Calculated properties

HISS gives intermetallic Cu4SnPb7 (space group P-43m) a theoretical band gap of 0.00 eV.
In experiments on bulk BaPt2Sb2 (monoclinic variant of CaBe2Ge2 type, C2/m), the band gap is 0 eV (a metal, no gap). HSE03 gives the (110) surface of BaPt2Sb2 (barium platinum antimonide) (space group C2/m) (19.1 Å thick film) a theoretical band gap of 0.00 eV.
BLYP predicts that intermetallic MgRhNiIn (space group F-43m) has a theoretical band gap of 0.00 eV.
r2SCAN+D3(BJ) predicts that Ga2Te2S3 (space group C2/m) has a theoretical band gap of 0.76 eV.
CAM-B3LYP predicts that ordered In0.2Al0.8As0.2P0.2Sb0.6 (space group Cm) has a theoretical band gap of 4.46 eV.
HSE06+D3(BJ) gives a sheet of Hf3SnS8 (space group P2/m) (2 layers) a theoretical band gap of 1.69 eV.
PBEsol+DMFT predicts that intermetallic HfMnIrRh(110) surface (space group F-43m) (6.6 Å thick film) has a theoretical band gap of 0.00 eV.
hybrid DFT (HSE06) gives the (100) surface of Ag2S3 (silver sulfide) (space group Fdd2) (12.0 Å thick film) a theoretical band gap of 1.95 eV.
r2SCAN+SOC gives SmRu2Ge2 (samarium ruthenium germanide) (space group I4/mmm) a theoretical band gap of 0.00 eV.
When YGa2 (P6/mmm) is measured, the band gap is 0 eV (C32, a metal, no gap). AM05 predicts that YGa2 (space group P6/mmm) has a theoretical band gap of 0.00 eV.
DFT (PBEsol) predicts that CsHgFCl2(010) surface (space group P21/m) (6.7 Å thick film) (remark: doubtful: the cells may differ in a second way, such as a distortion that only some of them made, so their differences needn't come from the stated change) has a theoretical band gap of 2.90 eV.
HSE12s gives the (10-10) surface of ZrCoC (zirconium cobalt carbide) (space group P-62m) (20.6 Å thick film) a theoretical band gap of 0.00 eV.